First-principles data

* N₂H₄* + F* -> NH₂NH* + HF* on Mo (110): harmonic transition-state theory on optB88-vdW//rev-vdW-DF2 (remark: the same calculation in rev-vdW-DF2 missed its lab check on barriers) log10 of the backward rate constant in s⁻¹ (300 °C, per site at unit coverages) 8.8
* cyclo[CH(SiCl₃)CHCHCHCH]* decomposition to adsorbed cyclopentadienyl and SiCl₃* over Si-terminated tetragonal MoSi₂(112): harmonic transition-state theory on r²SCAN+rVV10//rev-vdW-DF2 (remark: the same calculation in rev-vdW-DF2 missed its lab check on barriers; the surface itself rearranges; the saddle is mainly another motion than the bond's breaking) log10 of the backward rate constant in s⁻¹ (300 °C, per site at unit coverages) -3.5
* splitting of surface-bound Si₂H₆ into 2 surface-bound SiH₃ fragments on ruthenium(0001) with a pre-existing oxygen coverage of 5.9 atoms per nm², periodic surface cell of 1.02 square nanometres: harmonic transition-state theory on r²SCAN+rVV10//rev-vdW-DF2 (remark: the same calculation in rev-vdW-DF2 missed its lab check on clean surfaces' barriers) log10 of the backward rate constant in s⁻¹ (300 °C, per site at unit coverages) 6.8, log10 of the reaction probability per collision from the gas (300 °C, if the layer doesn't block it) 0.0